First-principles data

With DFT (r2SCAN), we obtain for orthorhombic ordered GaSb0.25As0.75 (space group No. 38) a volume of 25.6 Å³/atom.
Calculations on wolframite-type ScNbO4 (space group P2/c) with hybrid DFT (HSE06) yield a volume of 11.6 Å³/atom.
With DFT (r2SCAN), we obtain for rhombohedral CdGaSbTe (space group No. 160) a volume of 31.9 Å³/atom.
With MACE-MPA-0 (machine-learned potential), we obtain for Ta3Nb5 (space group P4/mmm) a volume of 18.3 Å³/atom.
With DFT-PBEsol, we obtain for orthorhombic SrCaZn2O4 (space group No. 31) a volume of 12.7 Å³/atom.
Calculations on monoclinic gallium antimonate (GaSbO4) (space group No. 12) with MACE-MPA-0+D3(BJ) (machine-learned potential) yield a volume of 12.6 Å³/atom.
With r²SCAN+D3(BJ), we obtain for monoclinic hafnium(IV) selenide (HfSe2) (space group No. 12) a volume of 25.5 Å³/atom.
Calculations on tetragonal TiVGe (space group No. 129) with DFT-PBEsol yield a volume of 14.6 Å³/atom.
Calculations on InGa5NP4As (space group R3) with GFN1-xTB (tight binding) yield a volume of 21.4 Å³/atom.
With DFT-PBEsol, we obtain for Ta2Au (space group P4/nmm) a volume of 17.3 Å³/atom.
Calculations on TaW5Mo6 (space group Immm) with SevenNet-l3i5 (machine-learned potential) yield a volume of 16.2 Å³/atom.
Calculations on tetragonal KGaPo2 (space group No. 140) with DFT-PBEsol yield a volume of 33.2 Å³/atom.